{"formula": "Ag2CuSbS4", "sg": "I-42m", "xc": "PBEsol", "calculated bandgap energy [eV]": 0.00}
{"formula": "ZnCd3Hg2Se4Te2", "sg": "Cm", "xc": "M06", "calculated bandgap energy [eV]": 0.61}
{"formula": "MoTeS4", "sg": "P2/m", "case": "+1% biaxial strain in the (100) plane", "xc": "HSEsol", "calculated bandgap energy [eV]": 0.00}
{"formula": "Nb2CrFe", "sg": "Fm-3m", "xc": "PBEsol+DMFT", "calculated bandgap energy [eV]": 0.00}
{"formula": "Sr2MnMgO2Se2", "sg": "Cm", "xc": "HSE06", "calculated bandgap energy [eV]": 3.16}
{"formula": "TaTiPd2", "sg": "P4mm", "xc": "rev-vdW-DF2", "calculated bandgap energy [eV]": 0.00}
{"formula": "MgS", "sg": "F-43m", "xc": "HSE06", "calculated bandgap energy [eV]": 4.52}
{"formula": "TiIr", "sg": "Cmmm", "case": "(001) biaxial strain, ε = +1.5%", "expt.": "unstrained TiIr (phase not stated): band gap = 0 eV (a metal, no gap)", "xc": "LDA", "calculated bandgap energy [eV]": 0.00}
{"formula": "ZnScInSSe3", "sg": "P1", "xc": "HSE06", "calculated bandgap energy [eV]": 2.97}
{"formula": "Ba4Sr2ZrO8", "sg": "I4/mmm", "xc": "HSE06", "calculated bandgap energy [eV]": 4.17}
{"formula": "Ag5Sn", "sg": "R32", "case": "+2.4% biaxial strain in the (10-10) plane", "xc": "HSE12s", "calculated bandgap energy [eV]": 0.00}
{"formula": "thallium(I) arsenate (Tl3AsO4)", "sg": "P63", "xc": "PBEsol", "calculated bandgap energy [eV]": 2.42}
{"formula": "ordered AlAs0.2Sb0.8", "sg": "Imm2", "case": "under 1 GPa", "xc": "r2SCAN", "calculated bandgap energy [eV]": 1.24}
{"formula": "SrSbPO6", "sg": "P312", "case": "fixed SrSbAsO6 cell", "xc": "PBEsol", "calculated bandgap energy [eV]": 2.71}
{"formula": "Hf2N2S", "sg": "P-3m1", "case": "uniaxial strain ∥ [0001]: +2.25%, transverse dimensions constant", "xc": "HSE06", "calculated bandgap energy [eV]": 1.45}
{"formula": "MgSc2Al", "sg": "Fm-3m", "xc": "rSCAN", "calculated bandgap energy [eV]": 0.00}
{"formula": "CsKPdICl3", "sg": "Pm", "xc": "HISS", "calculated bandgap energy [eV]": 2.90}
{"formula": "Pb4CdTeSe4", "sg": "I4/m", "xc": "HSE06", "calculated bandgap energy [eV]": 0.92}
{"formula": "NbRu5", "sg": "P-62m", "xc": "optB88-vdW", "calculated bandgap energy [eV]": 0.00}
{"formula": "Ga7AlN5As3", "sg": "P3m1", "case": "(0001) biaxial strain, ε = -4.5%", "xc": "HSE06", "calculated bandgap energy [eV]": 0.00}
{"formula": "Ba2AlAu", "sg": "Amm2", "case": "fixed Ba2MgAu cell", "xc": "HSE06", "calculated bandgap energy [eV]": 0.00}
{"formula": "Hf2RuCu", "sg": "Fm-3m", "xc": "TM", "calculated bandgap energy [eV]": 0.00}
{"formula": "YPt6B2", "sg": "P6/mmm", "case": "fixed CaPt6B2 cell", "xc": "mBEEF", "calculated bandgap energy [eV]": 0.00}
{"formula": "La2Zn2AsP", "sg": "C2/m", "xc": "r²SCAN+SOC", "calculated bandgap energy [eV]": 0.00}
{"formula": "K2V2Br5Cl", "sg": "Amm2", "xc": "LDA", "remark": "not the ground state", "calculated bandgap energy [eV]": 0.17}
{"formula": "KLaSTe", "sg": "R3m", "xc": "SCAN0", "calculated bandgap energy [eV]": 3.25}
{"formula": "TiTa4", "sg": "R-3m", "case": "-3.6% biaxial strain in (0001), no Poisson relaxation", "xc": "r²SCAN+SOC", "calculated bandgap energy [eV]": 0.00}
{"formula": "HfPtSSe3", "sg": "P3m1", "case": "+4.5% biaxial strain in (0001), no Poisson relaxation", "xc": "HSE06+D3", "calculated bandgap energy [eV]": 1.09}
{"formula": "NbSTe", "sg": "P3m1", "case": "on the lattice of VSTe", "xc": "PBEsol+SOC", "calculated bandgap energy [eV]": 0.00}
{"formula": "Zr2Ni4ZnAl", "sg": "P-3m1", "xc": "PBEsol", "calculated bandgap energy [eV]": 0.00}
{"formula": "TiMoN2", "sg": "Amm2", "xc": "HISS", "calculated bandgap energy [eV]": 0.00}
{"formula": "Ta5Pt", "sg": "C2/m", "xc": "HSE06", "calculated bandgap energy [eV]": 0.00}